Computed values

formula	space group	case	method	remark	isotropic part of the ⁸⁹Y hyperfine tensor [MHz]	Y-89 axial HFCC b (A∥ = a_iso + 2b) [MHz]
cubic yttrium(III) oxide	No. 206	tin atom occupying an yttrium lattice site, charge 0, spin 1/2, on the Y site with 6 O at a mean 2.28 Å, about S6 symmetry, nucleus: Y with 6 O at 2.28 to 2.29 Å, 5.3 Å from the atom with the most spin, mean of 6 alike	HSE06	this charge is never the stable one; the isotropic part lacks core polarization	-1.78	-0.05
hexagonal La2O3	P-3m1	Sr on La's site next to Y on La's site, charge 0, spin 1/2, about C1 symmetry, nucleus: Y with 6 O at 2.21 to 2.47 Å, part of the defect, 2.42 Å from the atom with the most spin	DD-PBE0 on HSE06 geometries	a lower, rearranged state exists; the isotropic part lacks core polarization	10.3	0.29
aluminium nitride	-	carbon–yttrium complex (C_N–Y_Al), charge 0, spin 1/2, about C3v symmetry, nucleus: Y with 4 N at 2.16 to 2.98 Å and 1 C at 2.22 Å, part of the defect, 2.22 Å from the atom with the most spin	r²SCAN on HSE06 geometries	the isotropic part lacks core polarization	-136	-12.4